First-principles data

- amorphous Al83Ta17 oxide: r²SCAN (remark: a learned potential made the glass) zero-frequency dielectric constant 10.8